r²SCAN predicts that an In atom (bonded to 5 O; 3.43 Å from the defect) at an O vacancy holding one H (charge -1; as H on metal; the missing O was bonded to 2 In and 1 Ga; nearest metals Ga at 1.6 Å, In at 2.3 Å, Ga at 3.3 Å, In at 3.6 Å and In at 3.7 Å) in low-density amorphous structure of InGaZnO4 at 4.75 grams per cubic centimetre (remark: not checked against measurements; a learned potential made the glass; metals trap two of the electrons, and in HSE06 such forms are almost never as stable as charge +1; without the cell's charged background, about 0.2 eV higher per unit of positive charge; with the core hole its sign may differ) has an In 1s binding energy shift in the initial-state approximation, relative to the In mean in the pristine film of -0.11 eV and an In 1s binding energy shift in the initial-state approximation, relative to the same atom without the defect of 0.08 eV.